Simulation summary

1. B6Ba2MgO12 (R-3, No. 148), under 1.5 GPa pressure: PBE hole mass (harmonic mean over directions) 2.901 m_e